Computed values

1. orthorhombic B1 La1 Rh3 Sn1 [Cmcm]: r2SCAN meta-GGA formation energy from the elements -0.67 eV atom⁻¹